First-principles data

O-vacancy complex with 2 N in place of 2 neighboring O, near the interface between amorphous Al2O3 and the amorphous SiO2 beneath it, 0.6 Å into the a-Al2O3 from interface 1 by HSE (remark: one site in one model; a metastable level; involves a charge at which two N have bonded as N2 or its anion; the defect moves or rebonds away from this site; a nearby site is lower; a lower state of another sort isn't counted; includes a wider rearrangement of the stack; an unsure charge correction; this method missed its lab check) → defect level (+3/+2) above E_V of a-Al2O3 1.74 eV
an O vacancy near the interface of orthorhombic HfO2(100) on amorphous Al2O3, 5.8 Å into the orthorhombic HfO2 from interface 2, at a site bonded to 3 Hf by HSE (remark: one site in one model; this method missed its lab check) → defect level (+1/0) above E_V of a-Al2O3 3.58 eV, (+1/0) charge transition level below the CBM of amorphous Al2O3 1.86 eV, E_t − E_V (0/-2, o-HfO2) 5.39 eV, (0/-2) charge transition level relative to the o-HfO2 CBM, measured downward 0.64 eV, defect level (0/-2) above E_V of a-Al2O3 4.83 eV, (0/-2) charge transition level below the CBM of amorphous Al2O3 0.61 eV
Ga on As's site near the interface of Al2O3 on In0.5Ga0.5As(110), 3.1 Å into the In0.5Ga0.5As from interface 1, the upper (110) face of In0.5Ga0.5As against Al2O3, at a site bonded to 2 Ga + 2 In by HSE (remark: one site in one model; one charge is only metastable; this method missed its lab check) → defect level (-1/-2) above E_V of a-Al2O3 4.83 eV, (-1/-2) charge transition level below the CBM of amorphous Al2O3 0.61 eV
near-interfacial O_i defect in an a-ZrO2/a-Al2O3 stack, interface 1, 2.7 Å into a-Al2O3, bonds to 1 Al + 1 O (q = +2) and to 2 Al + 1 Zr (q = -2) by HSE (remark: one site in one model; a metastable level; this method missed its lab check) → defect level (+1/0) above E_V of a-Al2O3 1.10 eV, (+1/0) charge transition level below the CBM of amorphous Al2O3 4.34 eV